| Formula | System | Functional | Remark | Result |
|---|---|---|---|---|
| CH<sub>3</sub>O(a) → HCHO(a) + H(a) on NiSi(111)-Ni/Si | - | RPBE//rev-vdW-DF2 | - | energy barrier for the surface reaction from the adsorbed initial state 1.70 eV |
| the gas-phase dissociative ionization e⁻ + Al(hfac) → Al + hfac⁺ (rearranged) + 2 e⁻ | hfac: hexafluoroacetylacetonato | ωB97M-V//ωB97X-D3(BJ) | not checked against measurements | thermochemical onset at 0 K 15.33 eV |